formula & system & functional & remark & log10 of the forward rate constant from the adsorbed state (s⁻¹) at 250 °C \\
\hline
silicon (100) surface, 2×1 dimer reconstruction, with one chlorine atom on each dimer atom & reaction MoCl5 → MoCl4* + Cl* (opening one of the surface's Si-Si bonds), 1.18 nm² cell, gas at 10 Pa & transition-state theory on optB88-vdW//r2SCAN+rVV10 & r2SCAN+rVV10 missed its lab check on sticking probabilities; a spin crossing wasn't calculated; an upper limit; with estimated vibrations & -5.7 \\
a-Si3N4 slab terminated by NH2 (4.3 nm⁻²) and NH (4.3 nm⁻²) & reaction N-[C6H12BO2]* + HfCl4 → N-HfCl3* + [C6H12BO2]Cl at a full inhibitor layer of pinacolborane (bound by HBpin + H* → BC6H12O2* + H2; 1.7 per nm²), less one molecule per cell,, 1.16 nm² cell, gas at 10 Pa & transition-state theory on HSE06-D3(BJ)//r2SCAN+rVV10 & not checked against measurements; its edge-sharing tetrahedra may be unusually reactive; one patch of a glass that a learned potential made; the slab has a lower form; with estimated vibrations & -10.2 \\
methylated amorphous SiO2 (a model of SiOCH), with 2.8 Si-CH3 and 1.4 OH per nm² & reaction O-H* + Ru(EtCp)2 → O-Ru(EtCp)* + EtCpH (Ru(EtCp)2 = bis(ethylcyclopentadienyl)ruthenium) at a full inhibitor layer of (3-aminopropyl)triethoxysilane (bound by APTES + H* → SiC7H18NO2* + C2H6O; 0.7 per nm²), 1.45 nm² cell, gas at 10 Pa & transition-state theory on rev-vdW-DF2//r2SCAN+rVV10 & not checked against measurements; one patch of a glass that a learned potential made; the slab may have a lower form; with estimated vibrations & -11.8 \\
bare tungsten(110) & reaction Ta(NMe2)5 → Ta(NMe2)4* + NMe2* (Ta(NMe2)5 = pentakis(dimethylamido)tantalum) at a full inhibitor layer of aniline (bound by aniline → C6H6N* + ½ H2; 2.7 per nm²), 1.48 nm² cell, gas at 10 Pa & transition-state theory on optB88-vdW//r2SCAN+rVV10 & not checked against measurements; with estimated vibrations & -16.6 \\